| formula | system | functional | remark | result |
|---|---|---|---|---|
| clean (100)-oriented TiN surface | surface Ti atom (bonded to 5 N, and to Si of the adsorbate; level with the adsorbate-free surface's top heavy atom) beside intact adsorbed SiH2I2, coverage 0.86 per nm² | RPBE ΔSCF on r2SCAN+rVV10 geometries | its lab check passed, but had no case like this; partly dissociated, with a bond stretched by over 18%; its calibration, in a metal, may not carry over | core-level Ti 2p3/2 binding energy (from the Fermi level, calibrated to one measured line) 454.82 eV |
| chlorinated rutile TiO2(110), with 2.6 terminal Cl and 2.6 bridging Cl per nm² | surface Ti atom (bonded to 4 O and 2 Cl; 2.6 Å below the surface's top heavy atom) | PBEsol ΔSCF on r2SCAN+rVV10 geometries | its lab check passed, but had no case like this; its calibration, in a metal, may not carry over; less sure, as electrons probably drifted into a level that the hole pulls down; less sure for a transition metal in a compound | core-level Ti 2p3/2 binding energy (from the vacuum level, calibrated to one measured line) 463.65 eV |
| half-monolayer (2×1) phase of O in triply coordinated sites on Mo(110) | Ti atom (in C6H18N3Ti; bonded to 3 N, and to 2 O of the surface) of the adsorbed product of the step Ti(NMe2)4 → Ti(NMe2)3* + NMe2*, coverage 0.89 per nm² | RPBE ΔSCF on r2SCAN+rVV10 geometries | its lab check passed, but had no case like this; its calibration, in a metal, may not carry over; the product may have lower forms; less sure for a transition metal in a compound | core-level Ti 2p3/2 binding energy (from the Fermi level, calibrated to one measured line) 455.26 eV |
| bare TiSi2 (001) substrate (C54 phase) | surface Ti atom (bonded to H and 7 Si, and to C and Al of the adsorbate; 0.1 Å above the adsorbate-free surface's top heavy atom) beside reacted AlMe2Cl (inserted into a surface bond), coverage 0.64 per nm² | RPBE ΔSCF on r2SCAN+rVV10 geometries | its lab check passed, but had no case like this; the thin slab distorts; the surface is metastable, as it has a lower form; its calibration, in a metal, may not carry over; other products may be lower | core-level Ti 2p3/2 binding energy (from the Fermi level, calibrated to one measured line) 453.94 eV |
| (0001) face of ruthenium with 25% of its hcp hollows filled by oxygen in a 2×2 superstructure | Ti atom (in Cl3Ti; bonded to 3 Cl, and to 2 O and Ru of the surface) of reacted TiCl4 (split into Cl3Ti (on O and Ru) and Cl (on Ru)), coverage 0.99 per nm² | PBEsol ΔSCF on r2SCAN+rVV10 geometries | its lab check passed, but had no case like this; its calibration, in a metal, may not carry over; other products may be lower; less sure for a transition metal in a compound | core-level Ti 2p3/2 binding energy (from the Fermi level, calibrated to one measured line) 455.40 eV |
| adsorbate-free Rh (111) facet | Ti atom (in Cl3Ti; bonded to 3 Cl, and to 3 Rh of the surface) of the adsorbed product of the step TiCl4 → TiCl3* + Cl*, coverage 1.01 per nm² | RPBE ΔSCF on r2SCAN+rVV10 geometries | its lab check passed, but had no case like this; its calibration, in a metal, may not carry over; the product may have lower forms; less sure for a transition metal in a compound | core-level Ti 2p3/2 binding energy (from the Fermi level, calibrated to one measured line) 454.99 eV |
| a-Ta2O5 between two TiN(001) contacts | mean line of the regular Ti atoms inside the electrode in a stack | r2SCAN ΔSCF | one small model of the interface | core-level Ti 2p3/2 binding energy (from the Fermi level, calibrated to one measured line) 455.12 eV |
| adsorbate-free W (110) facet | Ti atom (in C6H18N3Ti; bonded to 3 N, and to 2 W of the surface) of the adsorbed product of the step Ti(NMe2)4 → Ti(NMe2)3* + NMe2*, coverage 0.88 per nm² | RPBE ΔSCF on r2SCAN+rVV10 geometries | its lab check passed, but had no case like this; its calibration, in a metal, may not carry over; the product may have lower forms; less sure for a transition metal in a compound | core-level Ti 2p3/2 binding energy (from the Fermi level, calibrated to one measured line) 454.27 eV |
| O-enriched TiN(001)/monoclinic HfO2(010)/TiN(001) heterostructure (O excess of 7.5 nm⁻²) | Ti atom (bonded to 5 N at 1.91 to 2.09 Å; 2.1 Å from the defect's centre; 0.4 Å into the electrode from the electrode's outer plane) at an O vacancy (1.6 Å into the monoclinic HfO2(010) from the electrode's outer plane) in a stack | LAK ΔSCF on r2SCAN geometries | atoms' shifts narrowly missed their lab check; one small model of the interface; a lower structure may be missing | core-level Ti 2p3/2 binding energy (from the Fermi level, calibrated to one measured line) 455.27 eV; core-level Ti 2p binding-energy shift (relative to the mean line inside the electrode without the defect) 0.24 eV |
| (101)-oriented α-cristobalite SiO2 with a single-silanol surface concentration of 4.9 × 10¹⁴ cm⁻² | Ti atom (bonded to 4 F, and to 2 O of the surface) of intact adsorbed TiF4, coverage 0.61 per nm² | HSE06 ΔSCF on r2SCAN+rVV10 geometries | its lab check passed, but had no case like this; its calibration, in a metal, may not carry over; less sure, as electrons probably drifted into a level that the hole pulls down; less sure for a transition metal in a compound | core-level Ti 2p3/2 binding energy (from the vacuum level of the adsorbate-free surface, calibrated to one measured line) 466.26 eV |
| amorphous Al2O3 between TiN(001) electrodes with 5.2 more O per nm² | Ti atom (bonded to 5 N at 2.05 to 2.16 Å; 2.2 Å from the defect's centre; 4.3 Å into the electrode from the electrode's outer plane) at an N vacancy (4.3 Å into the electrode from the electrode's outer plane) in a stack | r2SCAN ΔSCF | atoms' shifts narrowly missed their lab check; one small model of the interface; the stack has a lower, rebuilt form | core-level Ti 2p3/2 binding energy (from the Fermi level, calibrated to one measured line) 454.76 eV; core-level Ti 2p binding-energy shift (relative to the mean line inside the electrode without the defect) -0.28 eV |
| non-crystalline InGaZnO4 carrying 6.9 OH per nm² of surface | Ti atom (bonded to 4 N, and to O of the surface) of intact adsorbed Ti(NMe2)4, coverage 0.86 per nm² | PBEsol ΔSCF on r2SCAN+rVV10 geometries | its lab check passed, but had no case like this; one small patch, and a learned potential made the glass; the surface is metastable, as it has a lower form; its calibration, in a metal, may not carry over; less sure for a transition metal in a compound | core-level Ti 2p3/2 binding energy (from the vacuum level of the adsorbate-free surface, calibrated to one measured line) 460.37 eV |
| clean (110)-oriented RuAl surface | Ti atom (bonded to 4 N, and to Al of the surface) of intact adsorbed Ti(NMe2)4, coverage 1.00 per nm² | PBEsol ΔSCF on r2SCAN+rVV10 geometries | its lab check passed, but had no case like this; its calibration, in a metal, may not carry over; less sure for a transition metal in a compound | core-level Ti 2p3/2 binding energy (from the Fermi level, calibrated to one measured line) 454.98 eV |
| bare Si(100), with buckled dimers (p(2×2)) | Ti atom (in I3Ti; bonded to 3 I, and to 3 Si of the surface) of reacted TiI4 (split into I3Ti (on Si) and I (on Si)), coverage 0.85 per nm² | HSE06 ΔSCF on r2SCAN+rVV10 geometries | its lab check passed, but had no case like this; its calibration, in a metal, may not carry over; other products may be lower; less sure, as electrons probably drifted into a level that the hole pulls down; less sure for a transition metal in a compound | core-level Ti 2p3/2 binding energy (from the vacuum level of the adsorbate-free surface, calibrated to one measured line) 459.88 eV |
| amorphous SiO2 film with TiN(001) top and bottom electrodes and 1.7 × 10¹⁴ cm⁻² of extra oxygen | Ti atom (bonded to 6 N at 2.10 to 2.14 Å; 4.2 Å into the electrode from the electrode's outer plane) in a stack | PBEsol ΔSCF on r2SCAN geometries | atoms' shifts narrowly missed their lab check; one small model of the interface | core-level Ti 2p3/2 binding energy (from the Fermi level, calibrated to one measured line) 455.54 eV; core-level Ti 2p binding-energy shift (relative to the mean line inside the electrode) 0.00 eV; initial-state part of the Ti 2p shift (relative to the mean line inside the electrode) 0.00 eV; final-state (screening) part of the Ti 2p shift (relative to the mean line inside the electrode) 0.00 eV |
| monoclinic HfO2(001) slab confined between the (001) faces of two Ti3AlC electrodes | Ti atom (bonded to 2 C at 2.02 Å, 1 O at 2.05 Å and 2 Al at 2.83 to 2.91 Å; bonded to the added O; 2.2 Å into the electrode from the electrode's outer plane) at interstitial O (4.1 Å into the electrode from the electrode's outer plane) in a stack | r2SCAN ΔSCF | atoms' shifts narrowly missed their lab check; one small model of the interface; the stack's own moments are left out | core-level Ti 2p3/2 binding energy (from the Fermi level, calibrated to one measured line) 454.30 eV; core-level Ti 2p binding-energy shift (relative to the mean line inside the electrode without the defect) 0.12 eV |
| bare NiSi(010), in the setting Pnma, whose b is the shortest axis | Ti atom (in Cl3Ti; bonded to 3 Cl, and to 3 Si and 4 Ni of the surface) of reacted TiCl4 (split into Cl3Ti (on Ni and Si) and Cl (on Si)), coverage 0.89 per nm² | r2SCAN ΔSCF on r2SCAN+rVV10 geometries | its lab check passed, but had no case like this; the thin slab distorts; the surface is metastable, as it has a lower form; its calibration, in a metal, may not carry over; other products may be lower; less sure for a transition metal in a compound | core-level Ti 2p3/2 binding energy (from the Fermi level, calibrated to one measured line) 454.53 eV |
| orthorhombic Hf0.5Zr0.5O2 slab between the (111) surfaces of two TiN electrodes | Ti atom (bonded to 3 N at 2.02 to 2.10 Å and 2 O at 2.12 to 2.27 Å; in the electrode's outer plane that the polarization points away from) in a stack | LAK ΔSCF on r2SCAN geometries | atoms' shifts narrowly missed their lab check; one small model of the interface; the stack's own moments are left out | core-level Ti 2p3/2 binding energy (from the Fermi level, calibrated to one measured line) 454.60 eV; core-level Ti 2p binding-energy shift (relative to the mean line inside the electrode) -0.38 eV |
| a-Si3N4 surface at coverages of 4.3 nm⁻² for NH2 and 4.3 nm⁻² for NH | Ti atom (bonded to 4 N, and to N of the surface) of intact adsorbed Ti(NMe2)4, coverage 0.86 per nm² | r2SCAN ΔSCF on r2SCAN+rVV10 geometries | its lab check passed, but had no case like this; one small patch, and a learned potential made the glass; the surface is metastable, as it has a lower form; partly dissociated, with a bond stretched by over 18%; its calibration, in a metal, may not carry over; a bond of the surface opens; less sure, as electrons probably drifted into a level that the hole pulls down; less sure for a transition metal in a compound | core-level Ti 2p3/2 binding energy (from the vacuum level of the adsorbate-free surface, calibrated to one measured line) 460.36 eV |